{"formula": "ScInAlN3", "sg": "P3m1", "case": "neutral H interstitial, 24-atom cell", "xc": "revPBE", "remark": "doubtful", "net spin magnetic moment per cell [μ_B]": 0.114, "maximum local spin moment [μ_B]": 0.013}
{"formula": "alpha-Pt₂Si(100) slab", "case": "9.8 Å thick layer", "xc": "DFT (PBE)", "workfunction [eV]": 5.27, "experiment": "Pt2Si (I4/mmm): work function = 5.6 eV (approximate mid-value of reported values)"}